DFT results

a-InGaZnO (In:Ga:Zn = 1:1:4), O atom (bonded to 1 In, 1 Ga and 1 Zn; to 1 In, 1 Ga and 2 Zn without the defect; 1.84 Å from the defect) at interstitial H (charge +1; as a hydroxyl; nearest metals Zn at 2.4 Å, Ga at 2.4 Å, Zn at 2.6 Å, In at 2.7 Å and Ga at 3.3 Å) / HSE06 on r2SCAN geometries (remark: such values missed their lab check; a learned potential made the glass; includes a lasting rearrangement of the glass) / oxygen-17 quadrupolar coupling C_Q 2.55 MHz
a-InGaZnO (In:Ga:Zn = 3:1:1), O atom (bonded to 2 In and 2 Zn; 2.84 Å from the defect) at interstitial H (charge -1; as H on metal; nearest metals In at 1.9 Å, In at 2.2 Å, Ga at 2.8 Å, Zn at 2.9 Å and In at 2.9 Å) / r2SCAN meta-GGA (remark: such values missed their lab check; a learned potential made the glass; usually not the lowest form at this charge) / oxygen-17 quadrupolar coupling C_Q -1.62 MHz / asymmetry parameter of the nuclear quadrupole interaction 0.48
In-Ga-O in the amorphous phase (In:Ga at. ratio 1:1), O atom (bonded to 3 In and 1 Ga; 3.52 Å from the defect) at interstitial H (charge -1; as H on metal; nearest metals Ga at 1.5 Å, In at 2.0 Å, In at 2.8 Å, Ga at 3.1 Å and In at 3.5 Å) / LAK on r2SCAN geometries (remark: such values missed their lab check; a learned potential made the glass; usually not the lowest form at this charge; the sign means little, as η is near 1) / oxygen-17 quadrupolar coupling C_Q 2.24 MHz
amorphous Ga-Zn oxide (Ga:Zn = 1:2), O atom (bonded to 1 Ga and 3 Zn; 3.11 Å from the defect) at an O vacancy holding one H (charge -1; as H on metal; the missing O was bonded to 4 Zn; nearest metals Zn at 1.8 Å, Zn at 1.8 Å, Zn at 2.0 Å, Zn at 2.2 Å and Ga at 3.1 Å) / HSE06 on r2SCAN geometries (remark: such values missed their lab check; a learned potential made the glass; it may ionize in a larger cell; metals trap two of the electrons, and in HSE06 such forms are almost never as stable as charge +1) / oxygen-17 quadrupolar coupling C_Q 4.17 MHz
a-InGaZnO (In:Ga:Zn = 3:2:1), O atom (bonded to 2 In, 1 Ga and 1 Zn; 2.73 Å from the defect) at interstitial H (charge +1; as a hydroxyl; nearest metals In at 2.5 Å, Zn at 2.5 Å, Zn at 2.8 Å, In at 2.9 Å and In at 3.0 Å) / r2SCAN meta-GGA (remark: such values missed their lab check; a learned potential made the glass) / oxygen-17 quadrupolar coupling C_Q 2.61 MHz / asymmetry parameter of the nuclear quadrupole interaction 0.79
a-InGaZnO (In:Ga:Zn = 1:3:6), O atom (bonded to 2 Ga and 1 Zn; 3.02 Å from the defect) at an O vacancy (charge +2; the missing O was bonded to 4 Zn; nearest metals Zn at 2.4 Å, Zn at 2.8 Å, Zn at 3.0 Å, Zn at 3.1 Å and Ga at 3.6 Å) / r2SCAN meta-GGA (remark: such values missed their lab check; a learned potential made the glass; includes a lasting rearrangement of the glass) / oxygen-17 quadrupolar coupling C_Q 5.50 MHz / asymmetry parameter of the nuclear quadrupole interaction 0.36
a-InGaZnO (In:Ga:Zn = 2:1:3), O atom (bonded to 1 In and 3 Zn; 1.58 Å from the defect) at an O vacancy with one H 3.7 Å away (charge +1; as H on metal; the missing O was bonded to 3 In and 2 Zn; the metals nearest to the vacant site are Zn at 2.2 Å, In at 2.2 Å, In at 2.3 Å, In at 2.5 Å and Zn at 2.5 Å) / HSE06 on r2SCAN geometries (remark: such values missed their lab check; a learned potential made the glass) / oxygen-17 quadrupolar coupling C_Q -3.28 MHz
Ga-Zn-O in the amorphous phase (Ga:Zn at. ratio 1:5), O atom (bonded to 1 Ga and 3 Zn at 1.92 to 2.11 Å), melt-quench model no. 6, without defects / r2SCAN meta-GGA (remark: such values missed their lab check; a learned potential made the glass) / oxygen-17 quadrupolar coupling C_Q -2.87 MHz / asymmetry parameter of the nuclear quadrupole interaction 0.43
a-InGaZnO (In:Ga:Zn = 1:1:2), O atom (bonded to 1 In, 1 Ga and 1 Zn; 3.22 Å from the defect) at an O vacancy (charge +2; the missing O was bonded to 1 Ga and 3 Zn; nearest metals Zn at 2.2 Å, Zn at 2.3 Å, Zn at 2.3 Å, Ga at 2.7 Å and Zn at 3.2 Å) / HSE06 on r2SCAN geometries (remark: such values missed their lab check; a learned potential made the glass) / oxygen-17 quadrupolar coupling C_Q 3.73 MHz
Ga-Zn-O in the amorphous phase (Ga:Zn at. ratio 1:1), O atom (bonded to 3 Ga; 3.72 Å from the defect) at an O vacancy holding one H (charge +1; as H on metal; the missing O was bonded to 2 Ga and 1 Zn; nearest metals Zn at 1.9 Å, Ga at 2.0 Å, Ga at 3.1 Å, Zn at 3.3 Å and Zn at 3.5 Å) / LAK on r2SCAN geometries (remark: such values missed their lab check; a learned potential made the glass) / oxygen-17 quadrupolar coupling C_Q 4.21 MHz
amorphous Ga-Zn oxide (Ga:Zn = 2:1), O atom (bonded to 2 Ga and 2 Zn at 1.85 to 2.27 Å), defect-free, quenched sample 5 / HSE06 on r2SCAN geometries (remark: such values missed their lab check; a learned potential made the glass) / oxygen-17 quadrupolar coupling C_Q -3.42 MHz
In-Zn-O in the amorphous phase (In:Zn at. ratio 1:3), O atom (of a hydroxyl; neighbours Zn at 2.07 Å (which has 5 O), Zn at 2.17 Å (4 O), In at 2.21 Å (5 O); H at 0.982 Å; 0.98 Å from the defect) at interstitial H (charge -1; as a hydroxyl; nearest metals In at 2.4 Å, In at 2.5 Å, Zn at 2.6 Å, Zn at 2.8 Å and In at 3.0 Å) / LAK on r2SCAN geometries (remark: such values missed their lab check; a learned potential made the glass; it may ionize in a larger cell; metals trap two of the electrons, and in HSE06 such forms are almost never as stable as charge +1) / oxygen-17 quadrupolar coupling C_Q -6.36 MHz / asymmetry parameter of the nuclear quadrupole interaction 0.52
a-InGaZnO (In:Ga:Zn = 2:3:1), O atom (bonded to 1 Ga and 2 Zn at 1.79 to 2.01 Å), melt-quench model no. 8, without defects / HSE06 on r2SCAN geometries (remark: such values missed their lab check; a learned potential made the glass) / oxygen-17 quadrupolar coupling C_Q 5.08 MHz
a-InGaZnO (In:Ga:Zn = 1:2:1), O atom (neighbours Ga at 1.81 Å (which has 4 O), Zn at 1.87 Å (3 O), In at 2.08 Å (5 O); 2.71 Å from the defect) at an O vacancy (charge 0; the missing O was bonded to 1 In, 1 Ga and 1 Zn; nearest metals Ga at 1.7 Å, In at 1.8 Å, Zn at 1.9 Å, Ga at 3.7 Å and In at 4.0 Å) / r2SCAN meta-GGA (remark: such values missed their lab check; a learned potential made the glass) / oxygen-17 quadrupolar coupling C_Q 5.26 MHz / asymmetry parameter of the nuclear quadrupole interaction 0.73
Ga-Zn-O in the amorphous phase (Ga:Zn at. ratio 5:1), O atom (bonded to 2 Ga and 1 Zn; 3.65 Å from the defect) at interstitial H (charge -1; as H on metal; nearest metals Zn at 1.7 Å, Ga at 1.7 Å, Ga at 2.6 Å, Ga at 2.6 Å and Ga at 3.3 Å) / r2SCAN meta-GGA (remark: such values missed their lab check; a learned potential made the glass; usually not the lowest form at this charge) / oxygen-17 quadrupolar coupling C_Q 5.10 MHz / asymmetry parameter of the nuclear quadrupole interaction 0.54
a-InGaZnO (In:Ga:Zn = 10:1:1), O atom (bonded to 4 In; 3.88 Å from the defect) at an O vacancy (charge +2; the missing O was bonded to 2 In and 1 Ga; nearest metals Ga at 2.1 Å, In at 2.4 Å, In at 2.4 Å, Zn at 2.9 Å and In at 3.5 Å) / LAK on r2SCAN geometries (remark: such values missed their lab check; a learned potential made the glass; the sign means little, as η is near 1) / oxygen-17 quadrupolar coupling C_Q -2.42 MHz
In-Zn-O in the amorphous phase (In:Zn at. ratio 2:1), O atom (bonded to 3 In and 1 Zn; 3.97 Å from the defect) at an O vacancy holding one H (charge -1; as H on metal; the missing O was bonded to 3 In; nearest metals In at 1.8 Å, In at 2.1 Å, In at 2.7 Å, In at 3.5 Å and In at 3.6 Å) / HSE06 on r2SCAN geometries (remark: such values missed their lab check; a learned potential made the glass; it may ionize in a larger cell; metals trap two of the electrons, and in HSE06 such forms are almost never as stable as charge +1) / oxygen-17 quadrupolar coupling C_Q 1.72 MHz
a-InGaZnO (In:Ga:Zn = 1:4:1), O atom (bonded to 3 Ga; to 1 In and 2 Ga without the defect; 2.79 Å from the defect) at interstitial H (charge -1; as a hydroxyl; nearest metals Ga at 2.3 Å, Ga at 2.5 Å, Ga at 2.5 Å, Ga at 2.6 Å and Ga at 2.7 Å) / HSE06 on r2SCAN geometries (remark: such values missed their lab check; a learned potential made the glass; it may ionize in a larger cell; metals trap two of the electrons, and in HSE06 such forms are almost never as stable as charge +1) / oxygen-17 quadrupolar coupling C_Q 5.69 MHz
a-InGaZnO (In:Ga:Zn = 4:1:1), O atom (bonded to 3 In; 3.25 Å from the defect) at an O vacancy with one H 3.7 Å away (charge -1; as H on metal; the missing O was bonded to 4 In; the metals nearest to the vacant site are Ga at 1.7 Å, In at 1.7 Å, In at 1.8 Å, In at 3.2 Å and Zn at 3.6 Å) / r2SCAN meta-GGA (remark: such values missed their lab check; a learned potential made the glass; it may ionize in a larger cell; metals trap two of the electrons, and in HSE06 such forms are almost never as stable as charge +1) / oxygen-17 quadrupolar coupling C_Q 5.06 MHz / asymmetry parameter of the nuclear quadrupole interaction 0.59
In-Zn-O in the amorphous phase (In:Zn at. ratio 1:2), O atom (bonded to 1 In and 4 Zn; to 1 In and 3 Zn without the defect; 3.07 Å from the defect) at an O vacancy (charge 0; the missing O was bonded to 2 In and 2 Zn; nearest metals Zn at 1.5 Å, Zn at 1.6 Å, In at 2.3 Å, In at 2.6 Å and Zn at 2.9 Å) / r2SCAN meta-GGA (remark: such values missed their lab check; a learned potential made the glass) / oxygen-17 quadrupolar coupling C_Q -1.06 MHz / asymmetry parameter of the nuclear quadrupole interaction 0.69
amorphous Ga2O3, O atom (bonded to 3 Ga; 2.79 Å from the defect) at an O vacancy (charge +2; the missing O was bonded to 3 Ga; nearest metals Ga at 1.8 Å, Ga at 2.5 Å, Ga at 2.5 Å, Ga at 2.5 Å and Ga at 3.1 Å) / r2SCAN meta-GGA (remark: such values missed their lab check; a learned potential made the glass; includes a lasting rearrangement of the glass) / oxygen-17 quadrupolar coupling C_Q 5.41 MHz / asymmetry parameter of the nuclear quadrupole interaction 0.35
low-density a-InGaZnO4 (ρ = 5.53 g/cm³), O atom (bonded to 1 In, 1 Ga and 1 Zn; to 2 In, 1 Ga and 1 Zn without the defect; 3.57 Å from the defect) at an O vacancy with one H 2.7 Å away (charge -1; as H on metal; the missing O was bonded to 1 Ga and 2 Zn; the metals nearest to the vacant site are Ga at 1.4 Å, Zn at 1.8 Å, Ga at 2.9 Å, Zn at 3.4 Å and Ga at 3.7 Å) / LAK on r2SCAN geometries (remark: such values missed their lab check; a learned potential made the glass; metals trap two of the electrons, and in HSE06 such forms are almost never as stable as charge +1) / oxygen-17 quadrupolar coupling C_Q 3.57 MHz
amorphous In2O3, O atom (bonded to 4 In; 3.54 Å from the defect) at an O vacancy (charge 0; the missing O was bonded to 3 In; nearest metals In at 1.8 Å, In at 2.0 Å, In at 2.6 Å, In at 3.5 Å and In at 3.8 Å) / HSE06 on r2SCAN geometries (remark: such values missed their lab check; a learned potential made the glass; the structure isn't a minimum in HSE06) / oxygen-17 quadrupolar coupling C_Q 2.75 MHz
In-Ga-O in the amorphous phase (In:Ga at. ratio 3:1), O atom (bonded to 2 In and 1 Ga; 3.28 Å from the defect) at an O vacancy with one H 3.2 Å away (charge -1; as H on metal; the missing O was bonded to 4 In; the metals nearest to the vacant site are In at 1.8 Å, In at 1.8 Å, In at 2.4 Å, In at 3.8 Å and In at 3.8 Å) / LAK on r2SCAN geometries (remark: such values missed their lab check; a learned potential made the glass; metals trap two of the electrons, and in HSE06 such forms are almost never as stable as charge +1) / oxygen-17 quadrupolar coupling C_Q 4.57 MHz
amorphous In-Zn oxide (In:Zn = 1:1), O atom (bonded to 2 In and 2 Zn at 2.00 to 2.16 Å), defect-free, quenched sample 5 / r2SCAN meta-GGA (remark: such values missed their lab check; a learned potential made the glass) / oxygen-17 quadrupolar coupling C_Q 2.95 MHz / asymmetry parameter of the nuclear quadrupole interaction 0.32
amorphous In-Ga oxide (In:Ga = 2:1), O atom (bonded to 2 In and 2 Ga; to 1 In and 2 Ga without the defect; 2.71 Å from the defect) at interstitial H (charge -1; as H on metal; nearest metals In at 1.8 Å, In at 1.8 Å, Ga at 3.0 Å, Ga at 3.1 Å and In at 3.3 Å) / LAK on r2SCAN geometries (remark: such values missed their lab check; a learned potential made the glass; usually not the lowest form at this charge) / oxygen-17 quadrupolar coupling C_Q -4.56 MHz
amorphous In-Ga-Zn oxide (In:Ga:Zn = 1:3:2), O atom (bonded to 1 In, 1 Ga and 1 Zn at 1.86 to 2.08 Å), defect-free, quenched sample 6 / r2SCAN meta-GGA (remark: such values missed their lab check; a learned potential made the glass) / oxygen-17 quadrupolar coupling C_Q 6.60 MHz / asymmetry parameter of the nuclear quadrupole interaction 0.28
a-InGaZnO (In:Ga:Zn = 5:1:6), O atom (bonded to 2 In and 2 Zn at 1.96 to 2.19 Å), melt-quench model no. 5, without defects / r2SCAN meta-GGA (remark: such values missed their lab check; a learned potential made the glass) / oxygen-17 quadrupolar coupling C_Q -1.38 MHz / asymmetry parameter of the nuclear quadrupole interaction 0.77
amorphous In-Zn oxide (In:Zn = 5:1), O atom (bonded to 4 In; 2.61 Å from the defect) at an O vacancy holding one H (charge -1; as H on metal; the missing O was bonded to 3 In; nearest metals In at 1.7 Å, In at 1.9 Å, In at 2.3 Å, Zn at 3.0 Å and In at 3.8 Å) / LAK on r2SCAN geometries (remark: such values missed their lab check; a learned potential made the glass; it may ionize in a larger cell; metals trap two of the electrons, and in HSE06 such forms are almost never as stable as charge +1) / oxygen-17 quadrupolar coupling C_Q 2.20 MHz
amorphous In-Ga-Zn oxide (In:Ga:Zn = 5:1:3), O atom (bonded to 2 In and 1 Zn at 1.98 to 2.05 Å), defect-free, quenched sample 5 / r2SCAN meta-GGA (remark: such values missed their lab check; a learned potential made the glass) / oxygen-17 quadrupolar coupling C_Q 5.38 MHz / asymmetry parameter of the nuclear quadrupole interaction 0.36
amorphous In-Ga-Zn oxide (In:Ga:Zn = 2:1:1), O atom (bonded to 2 In and 1 Ga; 2.81 Å from the defect) at an O vacancy holding one H (charge -1; as H on metal; the missing O was bonded to 3 In and 1 Zn; nearest metals Zn at 1.7 Å, In at 1.9 Å, In at 2.0 Å, In at 2.4 Å and Ga at 3.7 Å) / LAK on r2SCAN geometries (remark: such values missed their lab check; a learned potential made the glass; it may ionize in a larger cell; metals trap two of the electrons, and in HSE06 such forms are almost never as stable as charge +1; the sign means little, as η is near 1) / oxygen-17 quadrupolar coupling C_Q -4.18 MHz